According to HSE06 hybrid DFT, sulfur incorporated on the fluorine sublattice (S_F) in C₈H₄F₃N (space group P2₁/c, no. 14) (site 4e at 0.2 0.61 0.25) has a transition level above valence band (+1/0) of 1.41 eV, a transition level below conduction band (+1/0) of 3.35 eV, a transition level above valence band (0/-1) of 2.87 eV and a transition level below conduction band (0/-1) of 1.90 eV.

According to DD-RSH-CAM, F vacancy in SF6 (space group C2/m) has a transition level above valence band (+1/0) of 7.31 eV, a transition level below conduction band (+1/0) of 7.67 eV, a transition level above valence band (0/-1) of 11.24 eV and a transition level below conduction band (0/-1) of 3.74 eV.